DFT results

perovskite-phase SrZrO₃ with 2 yttrium substituted for zirconium and 1 oxygen vacancy for every 8 formula units, most stable configuration found, stress-free, Pm symmetry, pseudocubic setting (a ≤ b ≤ c)
functional: PBEsol
remark: not checked against measurements; the cell is polar, so this may be a frozen ferroelectric's response; includes local shifts around the defects
P_ion (formal charges): 3.4 μC/cm²

perovskite CaTiO₃ supercell of 8 formula units with 1 Ti replaced by In and another 1 by Nb, lowest-energy configuration found, zero stress, space group P1, pseudocubic axes with a ≤ b ≤ c
functional: LDA
remark: not checked against measurements; the cell is polar, so this may be a frozen ferroelectric's response; includes local shifts around the defects
P_ion (formal charges): 5.9 μC/cm²

8-formula-unit BaTiO₃ perovskite supercell with 1 La substituted for Ba and 1 Al for Ti, single SQS cell, stress σ = 0, SG R3m, pseudocubic setting with a ≤ b ≤ c
functional: PBEsol
remark: not checked against measurements; the cell is polar, so this may be a frozen ferroelectric's response; includes local shifts around the defects
P_ion (formal charges): 14.1 μC/cm²

perovskite CaTiO3 with 1 Bi for Ca and 1 Na for Ca in 8 formula units, lowest arrangement found, stress-free, space group Pm, pseudocubic axes a ≤ b ≤ c
functional: r2SCAN+rVV10
remark: not checked against measurements; the perovskite cell's tilts and polarity may come from its cation order; the cell is polar, so this may be a frozen ferroelectric's response; includes local shifts around the defects
P_ion (formal charges): 12.2 μC/cm²

Ruddlesden-Popper Sr4Ti3O10 with 1 Ca for Sr in 2 formula units, stress-free, space group P1, the ideal Ruddlesden-Popper cell's axes a ≤ b
functional: PBEsol
remark: not checked against measurements; the cell is polar, so this may be a frozen ferroelectric's response; includes local shifts around the defects
P_ion (formal charges): 4.6 μC/cm²

perovskite CaTiO₃:Ce (1 Ce_Ti per 8 f.u.), stress-relaxed, space-group P1, pseudocubic cell edges a ≤ b ≤ c
functional: r2SCAN+rVV10
remark: not checked against measurements; the cell is polar, so this may be a frozen ferroelectric's response; includes local shifts around the defects
P_ion (formal charges): 13.3 μC/cm²

8-formula-unit BaTiO₃ perovskite supercell with 4 Na substituted for Ba and 4 Ta for Ti, stress-free SQS, single configuration, sp. gr. Cc, pseudocubic c ≥ b ≥ a
functional: LDA
remark: not checked against measurements; the cell is polar, so this may be a frozen ferroelectric's response; includes local shifts around the defects
P_ion (formal charges): 14.0 μC/cm²

rutile TiO₂ with 3 Ti replaced by V and 1 by Li in a supercell of 16 formula units, most stable of the configurations tested, unstressed P1 structure, axes as in ideal rutile with a ≤ b
functional: PBEsol
remark: not checked against measurements; functionals disagree on whether it's polar; the cell is polar, so this may be a frozen ferroelectric's response; undoped rutile TiO2 comes out much too soft; includes local shifts around the defects
P_ion (formal charges): 20.0 μC/cm²